Computed values

Crystal	Case	Method	Remark	Nuclear quadrupole coupling constant C_Q of ¹⁷O [MHz]	Electric field gradient asymmetry parameter
a-InGaZnO4 at a low density of 5.53 g/cm³	O atom (bonded to 2 Ga and 1 Zn; 3.22 Å from the defect) at interstitial H (charge -1; as H on metal; nearest metals In at 1.8 Å, In at 2.3 Å, Ga at 3.2 Å, Zn at 3.5 Å and Ga at 3.5 Å)	DFT (r2SCAN)	such values missed their lab check; a learned potential made the glass; usually not the lowest form at this charge	5.19	0.47